Calculated properties

compound & space group & case & theory & remark & result & expt. \\
\hline
Li2Al2SiS6 & Cc & - & SOGGA & doubtful: it includes the strain energy of another functional's geometry & E_f -1.06 eV atom⁻¹ & - \\
orthorhombic CSe2 & Cmce, no. 64 & - & PET-OMat-S+D3(BJ) (machine-learned potential) & doubtful: it relaxed to a cell whose proportions differ from the given one's by over 8% & atomic volume 28.3 A^3/atom & - \\
scheelite-type PbWO4 & I41/a, no. 88 & uniaxial [001] strain of +1% & HSEsol & - & theoretical E_gap 4.46 eV & unstrained PbWO4 (scheelite, I41/a): band gap 3.9 eV \\
CuAgIrBr6 & R3 & +1.2% biaxial strain in the (0001) plane & LDA & doubtful: the smearing may have much effect on the result & spin polarization near the Fermi level -17.23 %; largest atomic spin magnetic moment 0.180 μB & - \\
monoclinic B2S2O9 & C2, no. 5 & biaxial ε_∥ = +0.5%, (001) plane & mTASK & - & hole effective mass m_h* harmonically averaged over directions 2.886 m0 & - \\
orthorhombic Ba2SrSn3O9 & Cmmm, no. 65 & - & PBEsol & - & E_f -2.33 eV atom⁻¹ & - \\
triclinic C10H14MgN4O8 & P-1, no. 2 & - & HSE06+D3 & - & unit-cell parameter a 5.254 angstrom; b-axis length 7.277 angstrom; unit-cell edge length c 9.517 angstrom; D_calc 1.665 g cm⁻³; mean distance to the closest neighbouring atom 1.140 angstrom; min. H–1NN distance 0.972 angstrom & - \\
orthorhombic In3Ga2P2As3 & Imm2, no. 44 & - & PET-OMat-S (machine-learned potential) & - & lowest ω_opt(Γ) (< 0 if imaginary) 46.78 cm⁻¹ & - \\
Fe5PdNi6 & Cmmm & -1.5% uniaxial strain along [100] & vdW-DF2 & - & density of states within about 0.4 eV of the Fermi energy 0.966 states/eV per atom; spin polarization near the Fermi level -31.85 %; largest atomic spin magnetic moment 2.598 μB & - \\
Sr2CuO2I & R-3m & - & r2SCAN & - & atomic volume 24.1 A^3/atom & - \\
tetragonal CaGeTe2 & P4/mmm, no. 123 & - & vdW-DF-cx & - & lowest ω_opt(Γ) (< 0 if imaginary) -109.8 cm⁻¹ & - \\
orthorhombic CoPd5 & Cmmm, no. 65 & under an applied pressure of 7.5 GPa & PBEsol & - & theoretical E_gap 0.00 eV & - \\
tetragonal Cr3Mn4 & I4/mmm, no. 139 & - & MEAM (force field) & - & Voigt–Reuss–Hill shear modulus 64.99 GPa; E_Hill 170.7 GPa; stiffness matrix element C11 233.0 GPa; stiffness matrix element C12 95.64 GPa; stiffness matrix element C13 129.4 GPa; stiffness matrix element C33 195.4 GPa & - \\
TlPbGeO3F & P-6m2 & at 10 GPa & HSE06 & - & ΔV/V -14.92 % & - \\
tetragonal Rb2GeBr2I2 & I4/mmm, no. 139 & biaxial ε_∥ = +2%, (001) plane & PBEsol & - & hole effective mass m_h* harmonically averaged over directions 0.200 m0; E(ε) − E(0) 3.979 meV atom⁻¹; avg. in-plane stress (+ = tension) 0.817 GPa & - \\
hexagonal ZrAu2Al & P63/mmc, no. 194 & - & HSE06 & doubtful: it includes the strain energy of another functional's geometry & E_f -0.59 eV atom⁻¹ & - \\